Calculated properties

[BEEF-vdW] Sc3SiC [Pm-3m, no. 221]: density of states within about 0.2 eV of the Fermi energy = 0.472 states/eV per atom